ωB97X-D3(BJ) gives gaseous InCl3(CO)⁺ (doublet, cation of: carbonyltrichloroindium) a widest angle at indium between two In–Cl bonds of 139 deg.